Calculated properties

Q: What does r²SCAN0 give for Hf2TiSi3O12 (P2) (remark: doubtful: it includes the strain energy of another functional's geometry)?
A: The E_mix (ref. TiSiO4 and HfSiO4, both P2) is -13.22 meV/atom.